Simulation summary

strontium calcium aluminum oxide SrCa₂Al₄O₉ in R32 by MACE-MPA-0+D3(BJ) (machine-learned potential) → VRH shear modulus G 68.82 GPa, aggregate Young's modulus Y (VRH) 180.9 GPa, C11 351.1 GPa, C12 109.7 GPa, C13 26.45 GPa, C33 432.8 GPa